Computed values

1. tetragonal MgLa4 (I4/m): r2SCAN DOS at the Fermi level 1.23 per eV per atom